Computed values

| compound | symmetry | functional | formation energy per atom [eV/atom] | experiment |
|---|---|---|---|---|
| Al4ZnNi | I41/amd | DFT-r2SCAN | -0.27 | - |
| La5Se7 | C2/m | DFT-r2SCAN | -2.31 | - |
| double perovskite ScCa2SbO6 | - | DFT-HSE06 | -2.79 | - |
| BiZr5 | R32 | DFT-r2SCAN | -0.13 | - |
| thortveitite-type Ca2As2O7 | C2/m | DFT-r2SCAN | -2.26 | - |
| AlNbIr2 | P4/mmm | DFT-r2SCAN | -0.87 | - |
| Cd4RbAs3 | R-3m | DFT-r2SCAN | -0.35 | - |
| CuBa | Cmcm | r2SCAN+rVV10 | 0.04 | - |
| CrNi2Se4 | Imma | DFT-r2SCAN | -0.51 | - |
| Al2ZnSc | P4/mmm | DFT-r2SCAN | -0.45 | - |
| MoNb3S8 | Pm | optB86b-vdW | -1.08 | - |
| MnErSi | Pnma | DFT-r2SCAN | -0.68 | - |
| SnBeAsP | Cc | r2SCAN+rVV10 | -0.28 | - |
| Li4TiO4 (lithium orthotitanate) | Cmcm | DFT-r2SCAN | -2.58 | - |
| Sr2InTaO6 | P21/c | DFT-r2SCAN | -2.98 | - |
| YScS2 | R-3m | DFT-PBEsol | -2.07 | - |
| Sc3Th5 | P4/mmm | DFT-r2SCAN | 0.05 | - |
| Bi2Ba5O2 | Cc | r2SCAN+rVV10 | -1.94 | - |
| Zr4InTe8 | P-3m1 | DFT-r2SCAN | -0.96 | - |
| monoclinic silver(I) carbonate | - | r2SCAN+rVV10 | -0.87 | formation enthalpy = -120.9 kcal/mol (298 K) |
| ZnBi4O9 | P2/c | DFT-r2SCAN | -1.11 | - |
| LiVCl4 | P2/c | r2SCAN+rVV10 | -1.84 | - |
| ZnCu2GeTe2S2 | Pmn21 | r2SCAN+rVV10 | -0.35 | - |
| YOsSi | Pnma | DFT-r2SCAN | -0.73 | - |
| InCo4AgSe8 | F-43m | DFT-r2SCAN | -0.37 | - |
| Sn3Sc5 | P63/mcm | DFT-r2SCAN | -0.75 | - |
| WTeS | P-3m1 | r2SCAN+D4 | -0.42 | - |
| FeAl5 | I4/mcm | DFT-r2SCAN | -0.10 | - |
| rhombohedral perovskite lanthanum aluminum oxide | - | DFT-r2SCAN | -3.62 | formation enthalpy = -3588 kJ/mol for La2Al2O6, or -3.7185 eV/atom (298 K) |
| marcasite-type ruthenium diphosphide | Pnnm | DFT-HSE06 | -0.83 | - |
| Pt4PdSb2 | P4/mmm | r2SCAN+rVV10 | -0.27 | - |
| BaFeS2O8 | P-1 | r2SCAN+U | -2.08 | - |